Calculated properties

Task: estimate the r²SCAN result for Be7CdS5Se3 in P3m1, no. 156 (biaxial ε_∥ = +1%, (0001) plane).
Answer: E_strain 1.893 meV atom⁻¹ and average of the two in-plane principal stresses (tension taken as positive) 1.786 GPa

Task: estimate the r2SCAN+D3(BJ) result for 3R-tungsten(IV) sulfide in R3m, no. 160 (uniaxial strain ε = -1.2% along [1-100]).
Answer: E_strain 2.043 meV atom⁻¹ and uniaxial tensile stress (negative in compression) -2.981 GPa

Task: estimate the SevenNet-l3i5+D3(BJ) (machine-learned potential) result for B2PSb in R3m (-1% uniaxial strain along [11-20]).
Answer: E_strain 0.787 meV atom⁻¹ and uniaxial tensile stress (negative in compression) -1.797 GPa

Q: What does PET-OMat-S (machine-learned potential) give for AgCo2Zr2 in Immm, no. 71 (biaxial ε_∥ = -0.75%, (001) plane)?
A: The E_strain is 1.145 meV atom⁻¹ and the average of the two in-plane principal stresses (tension taken as positive) is -1.483 GPa.

Task: estimate the r²SCAN result for TiSrSi2O7 in Cmcm, no. 63 (uniaxial strain ε = -0.75% along [001]).
Answer: E_strain 0.582 meV atom⁻¹ and uniaxial tensile stress (negative in compression) -1.997 GPa

Q: What does GGA-PBEsol give for Ta2YLaO8 in P2, no. 3 (biaxially strained by +2.4% in the (001) plane, cell otherwise fixed)?
A: The E_strain is 13.69 meV atom⁻¹ and the average of the two in-plane principal stresses (tension taken as positive) is 6.636 GPa.

Q: What does vdW-DF2 give for CdZnSe2 in R3m (+1% biaxial strain in the (0001) plane)?
A: The E_strain is 1.397 meV atom⁻¹ and the average of the two in-plane principal stresses (tension taken as positive) is 0.775 GPa.

Q: What does PET-OMAD-S (machine-learned potential) give for AlGaS2Se in Cm, no. 8 (uniaxial strain ε = -1.2% along [010])?
A: The E_strain is 0.843 meV atom⁻¹ and the uniaxial tensile stress (negative in compression) is -1.050 GPa.

Task: estimate the PET-OMAD-S (machine-learned potential) result for Zn2Hg2CdSe5 in R3m, no. 160 (biaxial ε_∥ = +1.2%, (0001) plane).
Answer: E_strain 2.068 meV atom⁻¹ and average of the two in-plane principal stresses (tension taken as positive) 1.044 GPa

Task: estimate the SevenNet-l3i5 (machine-learned potential) result for GaInFeMn in Pmmm, no. 47 (biaxial ε_∥ = -2%, (010) plane) (remark: doubtful: it relaxed to a cell whose proportions differ from the given one's by over 8%).
Answer: E_strain 3.566 meV atom⁻¹ and average of the two in-plane principal stresses (tension taken as positive) -2.046 GPa

Task: estimate the AM05 result for magnesium germanium nitride (MgGeN2) in P3m1, no. 156 (uniaxial strain ε = -2% along [0001]).
Answer: E_strain 3.926 meV atom⁻¹ and uniaxial tensile stress (negative in compression) -5.036 GPa

Task: estimate the r2SCAN+rVV10 result for 2H-tungsten(IV) telluride (uniaxial strain ε = -0.8% along [0001]).
Answer: E_strain 0.229 meV atom⁻¹ and uniaxial tensile stress (negative in compression) -0.361 GPa

Q: What does SevenNet-0 (machine-learned potential) give for 1T-platinum ditelluride (biaxially strained by -2.4% in the (0001) plane, cell otherwise fixed)?
A: The E_strain is 8.786 meV atom⁻¹ and the average of the two in-plane principal stresses (tension taken as positive) is -2.276 GPa.

Q: What does GGA-PBEsol give for wurtzite zinc monosulfide (+2.4% strain along [11-20], no Poisson relaxation)?
A: The E_strain is 3.308 meV atom⁻¹ and the uniaxial tensile stress (negative in compression) is 2.899 GPa.

Q: What does DFT-LDA give for zinc-blende magnesium selenide (biaxial ε_∥ = -1.5%, (001) plane)?
A: The E_strain is 1.632 meV atom⁻¹ and the average of the two in-plane principal stresses (tension taken as positive) is -0.683 GPa.

Q: What does r²SCAN give for AlGa2NP2 in P3m1, no. 156 (biaxial ε_∥ = +3%, (0001) plane)?
A: The E_strain is 19.63 meV atom⁻¹ and the average of the two in-plane principal stresses (tension taken as positive) is 5.869 GPa.

Q: What does PET-OMAD-S (machine-learned potential) give for Na2ZnSiS2Se2 in Fmm2 (+2.4% biaxial strain in the (010) plane)?
A: The E_strain is 7.689 meV atom⁻¹ and the average of the two in-plane principal stresses (tension taken as positive) is 2.059 GPa.

Q: What does PBEsol+D3(BJ) give for tetragonal BaO2 in I4/mmm (+1.5% uniaxial strain along [110], other dimensions held)?
A: The E_strain is 1.616 meV atom⁻¹ and the uniaxial tensile stress (negative in compression) is 2.392 GPa.

Task: estimate the optB88-vdW result for SrCaGe2Se4 in P2/m (-1.2% biaxial strain in the (001) plane).
Answer: E_strain 1.963 meV atom⁻¹ and average of the two in-plane principal stresses (tension taken as positive) -1.005 GPa

Task: estimate the r²SCAN result for CuSn4 in Ccce (+2% uniaxial strain along [010]) (remark: doubtful).
Answer: E_strain 1.442 meV atom⁻¹

Q: What does PET-MAD-S 1.6 (machine-learned potential) give for ScNi4Au in F-43m (+2.4% uniaxial strain along [111])?
A: The E_strain is 4.734 meV atom⁻¹ and the uniaxial tensile stress (negative in compression) is 4.873 GPa.

Q: What does MACE-MPA-0 (machine-learned potential) give for Pt2Ta in Cmcm, no. 63 (uniaxial strain ε = -1.5% along [100])?
A: The E_strain is 4.144 meV atom⁻¹ and the uniaxial tensile stress (negative in compression) is -5.492 GPa.

Task: estimate the GAM result for Ca4N2ClI in R-3m, no. 166 (biaxial ε_∥ = +2.4%, (11-20) plane).
Answer: E_strain 7.293 meV atom⁻¹ and average of the two in-plane principal stresses (tension taken as positive) 2.301 GPa

Task: estimate the r²SCAN result for Be3CdS3Se in Pmm2, no. 25 (uniaxial strain ε = -3% along [100]).
Answer: E_strain 6.502 meV atom⁻¹ and uniaxial tensile stress (negative in compression) -4.060 GPa